Relaxed structures from a DFT study of Si on Ga's site at the P core of the perfect 60° dislocation in GaP (F-43m)

They can include metastable forms and reference structures, such as a clean host or a free molecule. Learned potentials proposed many of the starting structures, and made any amorphous part.

The defect in the dipole's cell (Ga287P288Si, charge -1), relaxed in r2SCAN:
576
Lattice="18.2202 -18.9769 -0.8794 21.7806 18.9769 0.4988 0 0 15.4207" pbc="T T T"
P 23.857 -0.407 -0.206
P 22.122 -3.559 0.005
Ga 17.62 -2.764 -0.011
Ga 24.345 -2.749 0.011
P 20.065 -6.718 0.146
Ga 22.285 -5.926 0.126
P 15.467 -3.605 0.072
P 19.849 -16.2 0.182
Ga 15.487 -15.42 0.238
Ga 22.132 -15.403 0.186
P 22.295 -13.032 0.215
Ga 24.569 -12.273 0.233
Ga 17.855 -12.248 0.243
P 17.901 -9.886 0.246
P 24.622 -9.877 0.212
Ga 20.117 -9.084 0.203
P 26.882 -6.642 0.188
Ga 15.636 -5.955 0.204
Ga 29.139 -5.742 0.248
P 29.174 -3.286 0.166
P 10.64 -0.688 0.247
P 15.642 -13.059 0.301
Ga 26.877 -9.062 0.252
Ga 13.52 -9.131 0.36
P 13.47 -6.799 0.363
Ga 11.204 -2.942 0.368
Ga 31.642 -2.626 0.438
P 11.323 -9.905 0.486
Ga 9.097 -6.163 0.573
P 38.915 -0.414 0.596
P 32.268 -0.308 0.624
Ga 34.572 0.42 0.622
P 6.879 -6.797 0.702
P 9.081 -3.843 0.663
P 35.049 2.76 0.797
Ga 5 -2.724 0.855
Ga 33.107 6.752 0.926
P 5.521 -0.412 1.031
Ga 7.86 0.283 1.049
Ga 1.179 0.433 0.992
Ga 30.895 3.782 0.978
P 30.886 6.089 1.033
P 8.487 2.613 1.091
Ga 28.664 9.855 1.133
P 28.735 3.007 1.214
Ga 10.915 3.323 1.234
P 10.878 5.776 1.213
P 13.132 9.089 1.231
P 26.458 9.122 1.243
P 24.337 5.943 1.334
Ga 13.127 6.665 1.285
Ga 26.504 6.786 1.251
P 19.875 9.081 1.335
Ga 15.392 9.879 1.298
Ga 22.092 9.887 1.317
P 15.458 12.268 1.289
P 22.153 12.252 1.334
Ga 17.728 13.039 1.339
Ga 24.364 13.079 1.302
P 15.619 2.73 1.419
Ga 24.485 3.586 1.414
P 17.693 5.915 1.367
Ga 19.913 6.712 1.37
P 17.934 15.407 1.384
P 24.559 15.436 1.36
Ga 20.215 16.219 1.403
P 13.845 -0.51 1.497
P 22.324 2.752 1.481
Ga 17.84 3.544 1.453
Ga 16.003 0.372 1.594
P 20.533 -0.418 1.691
P 27.173 -0.337 1.729
Ga 22.713 0.403 1.69
P 18.755 -3.569 1.937
Ga 20.948 -2.766 1.905
P 25.579 -3.506 1.982
Ga 14.334 -2.81 1.973
Ga 27.844 -2.644 2.033
Ga 29.101 0.847 1.99
P 16.541 -16.225 2.149
Ga 18.779 -15.399 2.12
Ga 21.187 -12.239 2.144
P 21.24 -9.869 2.133
Ga 23.483 -9.083 2.131
P 16.742 -6.74 2.133
P 23.448 -6.703 2.069
Ga 18.933 -5.929 2.066
Ga 25.688 -5.885 2.095
P 18.948 -13.036 2.162
Ga 14.585 -12.248 2.245
P 27.997 -9.912 2.198
Ga 16.802 -9.095 2.179
P 30.269 -6.61 2.207
P 14.607 -9.904 2.275
Ga 12.37 -6.043 2.304
Ga 32.565 -5.888 2.33
P 12.238 -3.722 2.289
Ga 10.215 -9.164 2.431
P 32.74 -3.512 2.362
Ga 35.084 -2.751 2.439
P 10.193 -6.846 2.486
P 35.638 -0.421 2.515
Ga 37.897 0.405 2.534
Ga 31.404 0.666 2.62
Ga 5.838 -5.974 2.652
P 5.931 -3.632 2.748
Ga 8.127 -2.952 2.686
Ga 34.08 3.631 2.754
P 34.164 5.965 2.835
P 2.217 -0.387 2.916
P 31.884 2.951 2.883
P 8.767 -0.701 2.997
Ga 4.497 0.425 2.962
P 5.007 2.759 2.99
Ga 7.359 3.469 3.022
P 7.466 5.868 3.044
Ga 29.796 6.81 2.994
P 29.768 9.129 3.039
Ga 9.749 6.634 3.12
Ga 12.01 9.936 3.139
P 12.172 2.617 3.203
Ga 27.696 3.706 3.234
P 14.303 5.893 3.237
P 27.608 6.038 3.164
P 16.521 9.082 3.237
P 23.182 9.09 3.236
Ga 25.371 9.919 3.172
P 25.408 12.262 3.212
Ga 12.626 0.251 3.328
P 25.585 2.787 3.348
Ga 14.411 3.504 3.307
P 21.035 5.921 3.302
Ga 16.545 6.7 3.28
Ga 23.231 6.729 3.262
Ga 18.762 9.871 3.26
P 18.831 12.242 3.266
Ga 21.07 13.048 3.268
P 21.281 15.412 3.32
Ga 23.525 16.252 3.308
P 19.001 2.75 3.403
Ga 21.195 3.557 3.39
P 17.181 -0.424 3.567
Ga 19.361 0.394 3.572
P 23.87 -0.408 3.656
Ga 26.031 0.459 3.653
Ga 17.609 -2.765 3.839
P 15.454 -3.604 3.921
P 22.12 -3.561 3.861
Ga 24.343 -2.751 3.873
P 19.854 -16.202 4.039
Ga 22.137 -15.404 4.042
P 20.063 -6.719 4.001
P 26.883 -6.641 4.047
Ga 22.284 -5.928 3.982
P 29.183 -3.283 4.028
Ga 15.496 -15.42 4.094
P 22.297 -13.033 4.07
Ga 24.571 -12.275 4.086
Ga 17.858 -12.248 4.099
P 17.901 -9.885 4.101
P 24.623 -9.879 4.067
Ga 20.117 -9.084 4.059
Ga 26.878 -9.061 4.108
Ga 15.627 -5.954 4.058
Ga 29.141 -5.735 4.106
P 10.665 -0.658 4.118
P 15.647 -13.058 4.157
Ga 13.513 -9.129 4.216
P 13.462 -6.796 4.219
Ga 11.184 -2.925 4.244
P 11.315 -9.9 4.338
Ga 31.667 -2.646 4.284
Ga 9.1 -6.135 4.448
P 32.397 -0.367 4.423
P 38.922 -0.415 4.463
Ga 34.65 0.406 4.458
P 6.881 -6.786 4.552
P 9.097 -3.844 4.557
Ga 4.982 -2.739 4.703
P 35.065 2.757 4.655
Ga 33.095 6.753 4.785
P 5.525 -0.422 4.886
Ga 7.867 0.308 4.9
Ga 1.185 0.429 4.853
Ga 30.856 3.761 4.865
P 30.878 6.075 4.897
P 8.488 2.635 4.959
Ga 28.66 9.872 4.985
Ga 10.913 3.331 5.09
P 10.88 5.782 5.069
Ga 13.127 6.67 5.142
Ga 26.486 6.821 5.079
P 13.133 9.092 5.089
P 26.449 9.146 5.081
P 28.737 2.91 5.162
P 17.694 5.917 5.222
P 24.333 5.94 5.183
Ga 19.915 6.712 5.224
P 19.874 9.081 5.189
Ga 15.393 9.881 5.156
Ga 22.091 9.886 5.169
P 15.458 12.268 5.15
P 22.148 12.251 5.189
Ga 17.729 13.039 5.196
Ga 24.359 13.074 5.156
P 17.939 15.405 5.244
P 24.539 15.432 5.226
P 15.622 2.733 5.273
P 22.315 2.752 5.331
Ga 17.842 3.546 5.306
Ga 24.482 3.578 5.272
Ga 20.221 16.22 5.259
P 13.861 -0.505 5.358
P 20.512 -0.422 5.534
Ga 16.014 0.376 5.453
Ga 22.685 0.4 5.531
P 27.199 -0.331 5.613
P 18.745 -3.57 5.79
P 25.572 -3.511 5.839
Ga 14.344 -2.806 5.835
Ga 20.938 -2.768 5.757
P 23.445 -6.709 5.924
Ga 18.929 -5.93 5.92
Ga 27.831 -2.621 5.881
P 16.544 -16.229 6.007
Ga 18.781 -15.403 5.976
P 18.949 -13.039 6.018
Ga 21.188 -12.242 5.999
P 21.239 -9.872 5.988
Ga 16.799 -9.093 6.033
Ga 23.481 -9.088 5.986
P 16.736 -6.739 5.986
Ga 25.681 -5.885 5.951
Ga 14.584 -12.245 6.099
P 14.605 -9.9 6.13
P 27.998 -9.907 6.055
P 30.269 -6.602 6.067
Ga 12.368 -6.031 6.163
Ga 32.565 -5.881 6.193
P 12.252 -3.71 6.15
P 32.74 -3.505 6.231
Ga 10.218 -9.159 6.291
P 10.198 -6.849 6.349
Ga 35.085 -2.749 6.297
Ga 31.46 0.594 6.341
Ga 29.108 0.784 6.278
P 35.634 -0.422 6.394
Ga 37.892 0.401 6.402
Ga 5.839 -5.969 6.501
Ga 8.143 -2.965 6.538
P 5.936 -3.629 6.599
Ga 34.071 3.63 6.608
P 31.896 2.911 6.729
P 34.166 5.969 6.688
P 8.766 -0.701 6.848
P 2.216 -0.39 6.779
Ga 4.5 0.421 6.811
P 5.01 2.758 6.847
Ga 29.782 6.831 6.839
Ga 7.359 3.483 6.881
P 7.466 5.878 6.904
P 29.768 9.147 6.89
Ga 27.65 3.826 7.009
P 27.571 6.131 7.001
Ga 9.75 6.639 6.976
Ga 12.01 9.943 6.997
Ga 25.372 9.917 7.028
P 12.172 2.619 7.056
P 14.303 5.893 7.092
Ga 16.546 6.701 7.136
Ga 23.233 6.732 7.111
P 16.521 9.082 7.095
P 23.182 9.092 7.09
Ga 18.762 9.871 7.116
P 18.829 12.242 7.125
P 25.409 12.261 7.067
Ga 21.067 13.047 7.126
Ga 12.621 0.252 7.175
P 25.586 2.783 7.192
Ga 14.412 3.504 7.161
Ga 21.193 3.557 7.242
P 21.037 5.922 7.156
P 21.271 15.411 7.183
Ga 23.512 16.249 7.17
P 19 2.751 7.258
P 17.189 -0.423 7.426
Ga 19.368 0.395 7.431
P 23.797 -0.414 7.499
Ga 25.957 0.414 7.461
P 22.11 -3.567 7.713
Ga 17.612 -2.764 7.699
Ga 24.327 -2.747 7.719
Ga 22.279 -5.931 7.835
P 15.458 -3.602 7.784
P 19.853 -16.204 7.897
Ga 15.49 -15.423 7.947
Ga 22.136 -15.405 7.896
P 22.297 -13.034 7.927
Ga 24.571 -12.274 7.947
P 24.623 -9.878 7.925
Ga 20.115 -9.087 7.912
P 20.06 -6.722 7.854
P 26.883 -6.636 7.901
Ga 15.63 -5.951 7.915
P 29.179 -3.263 7.877
P 15.645 -13.061 8.009
Ga 17.855 -12.25 7.952
P 17.899 -9.888 7.954
Ga 26.878 -9.057 7.964
Ga 29.138 -5.716 7.962
P 10.662 -0.653 7.975
Ga 13.516 -9.119 8.073
P 13.462 -6.787 8.076
Ga 11.185 -2.92 8.099
Ga 31.667 -2.596 8.142
P 11.319 -9.887 8.2
Ga 9.101 -6.129 8.303
P 38.912 -0.416 8.333
P 32.337 -0.31 8.313
Ga 34.595 0.402 8.327
P 6.882 -6.783 8.404
P 9.098 -3.839 8.437
Ga 4.984 -2.741 8.547
P 35.063 2.749 8.504
Ga 33.102 6.77 8.635
P 5.524 -0.423 8.741
Ga 7.863 0.311 8.74
Ga 1.178 0.427 8.712
Ga 30.87 3.799 8.677
P 30.885 6.106 8.735
P 8.488 2.636 8.815
Ga 28.661 9.876 8.84
Ga 29.064 0.837 8.867
P 28.682 3.127 8.941
Ga 10.913 3.33 8.944
P 10.881 5.782 8.924
P 13.134 9.093 8.944
P 26.448 9.156 8.949
P 24.33 5.946 9.038
Ga 13.128 6.67 8.996
Ga 26.481 6.832 8.951
P 19.876 9.08 9.045
Ga 15.393 9.884 9.013
Ga 22.092 9.885 9.024
P 22.149 12.25 9.045
P 15.458 12.272 9.011
Ga 24.36 13.073 9.009
P 15.622 2.732 9.129
Ga 24.475 3.585 9.094
P 17.695 5.916 9.077
Ga 19.916 6.712 9.078
Ga 17.728 13.041 9.056
P 17.933 15.407 9.109
P 24.542 15.43 9.084
Ga 20.217 16.218 9.124
P 13.862 -0.507 9.209
P 22.312 2.755 9.187
Ga 17.842 3.545 9.162
Ga 16.015 0.375 9.309
P 20.511 -0.42 9.403
P 27.132 -0.296 9.438
Ga 22.682 0.404 9.396
P 18.753 -3.572 9.646
Ga 20.943 -2.767 9.612
P 25.571 -3.497 9.685
Ga 14.338 -2.805 9.696
Ga 27.818 -2.577 9.715
Ga 18.776 -15.402 9.83
P 21.239 -9.87 9.842
Ga 23.481 -9.082 9.841
P 16.74 -6.743 9.84
P 23.446 -6.703 9.778
Ga 18.931 -5.932 9.775
Ga 25.682 -5.875 9.802
P 16.537 -16.229 9.862
P 18.947 -13.038 9.872
Ga 14.577 -12.254 9.949
Ga 21.185 -12.24 9.854
P 27.998 -9.91 9.91
Ga 16.8 -9.098 9.887
P 30.268 -6.603 9.917
P 14.606 -9.908 9.98
Ga 12.369 -6.026 10.022
P 12.238 -3.704 10.018
Ga 32.56 -5.871 10.05
P 32.724 -3.492 10.09
Ga 10.216 -9.151 10.152
P 10.193 -6.833 10.215
Ga 35.067 -2.745 10.157
Ga 31.143 0.651 10.174
P 35.598 -0.415 10.262
Ga 37.867 0.403 10.267
Ga 5.841 -5.971 10.35
Ga 8.136 -2.944 10.398
Ga 34.047 3.613 10.441
P 5.938 -3.63 10.45
P 34.158 5.953 10.533
P 2.213 -0.39 10.636
P 31.857 2.904 10.552
P 8.773 -0.691 10.693
Ga 4.491 0.424 10.657
P 5.006 2.757 10.703
Ga 7.359 3.47 10.741
Ga 29.787 6.827 10.689
P 29.769 9.144 10.745
P 7.466 5.869 10.763
Ga 9.75 6.636 10.832
Ga 12.009 9.942 10.85
P 12.173 2.619 10.911
Ga 27.629 3.808 10.867
P 14.304 5.893 10.947
P 27.577 6.12 10.874
P 23.184 9.093 10.948
Ga 25.372 9.923 10.891
P 25.41 12.265 10.925
Ga 12.628 0.254 11.025
P 25.558 2.818 11.049
Ga 14.414 3.504 11.017
P 21.036 5.923 11.014
Ga 16.547 6.7 10.991
Ga 23.231 6.733 10.967
P 16.523 9.082 10.95
Ga 18.764 9.871 10.972
P 18.832 12.242 10.982
Ga 21.072 13.046 10.983
P 21.282 15.409 11.044
Ga 23.528 16.246 11.032
P 19 2.751 11.115
Ga 21.193 3.56 11.097
P 17.186 -0.425 11.285
Ga 19.364 0.395 11.292
Ga 25.987 0.486 11.293
P 23.84 -0.397 11.363
P 15.469 -3.608 11.633
P 22.119 -3.558 11.569
Ga 17.62 -2.765 11.552
Ga 24.337 -2.737 11.568
P 20.064 -6.719 11.71
Ga 22.284 -5.925 11.69
P 29.165 -3.274 11.719
P 19.848 -16.201 11.751
Ga 15.478 -15.424 11.797
Ga 22.131 -15.403 11.751
P 22.295 -13.033 11.781
Ga 17.852 -12.25 11.806
Ga 24.569 -12.272 11.8
P 17.9 -9.887 11.81
P 24.621 -9.877 11.778
Ga 20.116 -9.085 11.768
Ga 26.877 -9.059 11.817
P 26.88 -6.639 11.752
Ga 15.636 -5.957 11.768
Ga 29.134 -5.727 11.81
P 10.661 -0.635 11.833
P 15.639 -13.062 11.863
Ga 13.52 -9.131 11.923
P 13.47 -6.799 11.924
P 11.324 -9.904 12.045
Ga 11.19 -2.897 11.974
Ga 31.624 -2.598 11.999
P 32.185 -0.269 12.116
Ga 9.095 -6.138 12.179
P 38.907 -0.416 12.185
Ga 34.508 0.418 12.166
P 6.881 -6.788 12.256
P 9.07 -3.816 12.344
Ga 5.005 -2.733 12.395
P 35.04 2.754 12.35
Ga 30.895 3.788 12.508
Ga 33.106 6.753 12.481
P 5.511 -0.418 12.593
Ga 7.84 0.287 12.582
Ga 1.174 0.432 12.566
P 30.885 6.094 12.588
P 8.484 2.61 12.681
Ga 28.665 9.866 12.696
P 28.724 3.044 12.755
Ga 10.913 3.319 12.801
P 10.878 5.775 12.78
Ga 26.485 6.831 12.812
P 13.133 9.09 12.798
P 26.451 9.156 12.811
P 17.696 5.915 12.934
P 24.33 5.955 12.9
Ga 13.126 6.666 12.851
Ga 19.917 6.712 12.936
P 19.878 9.08 12.902
Ga 15.391 9.882 12.867
Ga 22.095 9.885 12.882
P 22.155 12.25 12.903
P 15.457 12.272 12.862
Ga 17.727 13.04 12.909
Ga 24.367 13.072 12.868
P 15.623 2.731 12.985
P 22.309 2.756 13.046
Ga 17.843 3.545 13.019
Ga 24.464 3.599 12.964
P 17.929 15.407 12.96
P 24.564 15.429 12.952
Ga 20.211 16.218 12.974
P 13.861 -0.512 13.064
Ga 16.014 0.374 13.167
Ga 22.693 0.406 13.248
P 20.52 -0.418 13.259
P 27.149 -0.333 13.275
P 18.755 -3.57 13.503
P 25.575 -3.503 13.541
Ga 14.361 -2.809 13.542
Ga 20.946 -2.765 13.469
Ga 29.065 0.875 13.46
P 23.447 -6.703 13.634
Ga 18.934 -5.93 13.631
Ga 27.836 -2.637 13.583
P 16.527 -16.227 13.713
Ga 18.77 -15.401 13.684
P 18.944 -13.037 13.727
Ga 21.184 -12.24 13.709
P 21.239 -9.87 13.698
Ga 16.803 -9.096 13.743
Ga 23.481 -9.083 13.695
P 16.743 -6.742 13.697
Ga 25.686 -5.883 13.657
Ga 14.584 -12.249 13.806
P 14.608 -9.905 13.837
P 27.997 -9.911 13.763
P 30.268 -6.605 13.768
Ga 12.382 -6.046 13.869
Ga 32.56 -5.87 13.899
P 12.27 -3.723 13.851
P 32.722 -3.485 13.932
Ga 10.224 -9.182 13.997
Ga 35.066 -2.743 14.007
P 10.21 -6.869 14.055
P 35.562 -0.406 14.089
Ga 37.849 0.405 14.108
Ga 31.356 0.67 14.148
Ga 5.866 -5.984 14.212
P 6.007 -3.606 14.311
Si 8.163 -2.992 14.263
Ga 34.077 3.629 14.305
P 31.881 2.949 14.42
P 34.163 5.965 14.393
P 8.734 -0.773 14.538
P 2.218 -0.387 14.485
Ga 4.494 0.428 14.521
Ga 29.798 6.814 14.547
P 5.004 2.761 14.556
Ga 7.353 3.477 14.591
P 7.464 5.873 14.613
P 29.771 9.132 14.601
Ga 27.657 3.764 14.716
P 27.597 6.081 14.716
Ga 9.749 6.635 14.685
Ga 12.01 9.939 14.704
P 12.169 2.605 14.768
P 14.301 5.887 14.802
Ga 16.544 6.696 14.845
Ga 23.235 6.738 14.831
P 16.521 9.078 14.803
P 23.19 9.1 14.807
Ga 18.762 9.869 14.826
Ga 25.384 9.923 14.755
P 18.831 12.239 14.833
P 25.425 12.276 14.785
Ga 21.07 13.045 14.835
Ga 12.613 0.237 14.876
P 25.572 2.806 14.9
Ga 14.411 3.496 14.872
P 21.04 5.925 14.872
P 21.276 15.409 14.89
Ga 23.515 16.253 14.878
P 19.003 2.752 14.973
Ga 21.196 3.561 14.96
P 17.19 -0.423 15.141
Ga 19.37 0.397 15.149
Ga 26 0.48 15.172
